| formula | symmetry | case | functional | remark | result |
|---|---|---|---|---|---|
| ordered MgPbTe0.75S0.25Se | P1, #1 | - | DFT-PBEsol | doubtful | me* 0.24 m₀ |
| In8Co(10-10) | P-62m, #189 | 13.5 Å film | DFT-PBEsol | - | E_surf 0.57 J m-2 |